monoclinic Ga2O3, Cu_i center, growth conditions chosen to minimise the dopant's formation energy, Cu chemical potential 0 eV referenced to the element
functional: r2SCAN with HSE06 band edges + a hydrogenic model with r2SCAN's band mass
remark: a lower state may be missing; not checked against measurements
defect formation energy at the valence band maximum (q = 0): 3.78 eV

B-Ta2O5 (C2/c), Si on O's site, on the 4e site with 2 Ta neighbours at a mean 1.91 Å, in the growth that favours it most, with chemical potentials relative to the elements of -0.85 eV for Si and -4.1 eV for O
functional: r2SCAN with HSE06 band edges
remark: a lower state may be missing; not checked against measurements
defect formation energy at the valence band maximum (q = +4): -11.53 eV
defect formation energy at the valence band maximum (q = +2): -3.98 eV

alpha-quartz SiO2, Cu_i center, growth conditions chosen to minimise the dopant's formation energy, Cu chemical potential 0 eV referenced to the element
functional: r2SCAN with HSE06 band edges
remark: a lower state may be missing; an unsure finite-size correction; not checked against measurements
defect formation energy at the valence band maximum (q = +2): -3.05 eV

CaF2 (Fm-3m), H_F center, under the most favourable growth conditions for the dopant, Δμ_H = -1 eV and Δμ_F = -6.36 eV relative to the elemental phases
functional: r2SCAN with HSE06 band edges
remark: not checked against measurements
defect formation energy at the valence band maximum (q = +2): -8.73 eV
defect formation energy at the valence band maximum (q = +1): -3.40 eV
defect formation energy at the valence band maximum (q = 0): 0.06 eV
defect formation energy at the valence band maximum (q = -1): 9.51 eV
defect formation energy at the valence band maximum (q = -2): 18.92 eV
defect formation energy E^f for a mid-gap Fermi level: 0.06 eV

ordered PbZr0.5Ti0.5O3 (R3m), As_i center, growth conditions chosen to minimise the dopant's formation energy, As chemical potential -0.07 eV referenced to the element
functional: r2SCAN with HSE06 band edges
remark: a lower state may be missing; the guest may have taken a host atom's site; not checked against measurements
defect formation energy at the valence band maximum (q = -3): 12.93 eV

BN (F-43m), Y_B center, μ_Y = 0 eV and μ_B = 0 eV, referenced to the elements
functional: r2SCAN with HSE06 band edges
remark: not converged with the cell's size; not checked against measurements
defect formation energy at the valence band maximum (q = +2): 9.29 eV
defect formation energy at the valence band maximum (q = 0): 9.84 eV
defect formation energy E^f for a mid-gap Fermi level: 9.84 eV

zincblende InAs (F-43m), Mo_i center, growth conditions chosen to minimise the dopant's formation energy, Mo chemical potential -0.04 eV referenced to the element
functional: r2SCAN+rVV10 with HSE06 band edges
remark: a lower state may be missing; the defect may not keep this charge in a larger cell; an unsure finite-size correction; not checked against measurements
defect formation energy at the valence band maximum (q = +4): 3.21 eV

zinc-blende GaSb (F-43m), F on Sb's site, in the growth that favours it most, with chemical potentials relative to the elements of -3.93 eV for F and -0.42 eV for Sb
functional: r2SCAN+rVV10 with HSE06 band edges
remark: an unsure finite-size correction; the defect may not keep this charge in a larger cell; not checked against measurements
defect formation energy at the valence band maximum (q = +1): 2.85 eV
defect formation energy at the valence band maximum (q = -3): 4.78 eV

As2Se3 (C2/m), H_i center, growth conditions chosen to minimise the dopant's formation energy, H chemical potential -0.71 eV referenced to the element
functional: r2SCAN+rVV10 with HSE06 band edges
remark: a lower state may be missing; not checked against measurements
defect formation energy at the valence band maximum (q = +1): 0.73 eV
defect formation energy at the valence band maximum (q = -1): 2.03 eV
defect formation energy E^f for a mid-gap Fermi level: 1.26 eV

c-In2O3, Sb_In center, Wyckoff site 8a, coordination number 6 with O ligands, mean distance 2.18 Å, optimal growth conditions for this dopant, elemental-referenced chemical potentials -0.22 eV (Sb) and -1.34 eV (In)
functional: r2SCAN with HSE06 band edges
remark: not checked against measurements
defect formation energy at the valence band maximum (q = +2): -5.05 eV
defect formation energy E^f for a mid-gap Fermi level: -2.45 eV

ferroelectric LiTaO3 (R3c), H_O center, under the most favourable growth conditions for the dopant, Δμ_H = -0.71 eV and Δμ_O = -4.41 eV relative to the elemental phases
functional: r2SCAN with HSE06 band edges + a polaron self-interaction correction
remark: not checked against measurements
defect formation energy at the valence band maximum (q = 0): 1.83 eV

rhombohedral LaAlO3 (R-3c), Sn on Al's site, in the growth that favours it most, with chemical potentials relative to the elements of 0 eV for Sn and -4.17 eV for Al
functional: r2SCAN with HSE06 band edges + a hydrogenic model with r2SCAN's band mass
remark: not checked against measurements
defect formation energy at the valence band maximum (q = 0): 3.46 eV